DFT results

formula	space group	case	functional	remark	minimum Ru–Si distance at maximum stress among atoms that are neighbors in the unstrained crystal [Å]	maximum Ru–Si bond length at peak stress (bonds as defined in the unstrained crystal) [Å]	d_min(Ru–Ru) at peak stress (neighbor pairs of the unstrained lattice) [Å]	longest Ru–Ru bond length at peak stress (bonds as defined in the unstrained crystal) [Å]	d_min(Si–Si) at peak stress (neighbor pairs of the unstrained lattice) [Å]	longest Si–Si bond length at peak stress (bonds as defined in the unstrained crystal) [Å]
RuSi	Pm-3m	in shear on (110) along [1-11], other stresses relaxed	r2SCAN	past the first instability in r2SCAN	2.43	2.81	2.81	3.16	2.81	3.16